PBEsol run on NbZrBa2O6 (P4/mmm, tetragonal) finished: volume = 14 Å^3/atom
r2SCAN run on Au4N3Br2Cl (C2, monoclinic), +1.5% uniaxial strain along [100] finished: volume = 20 Å^3/atom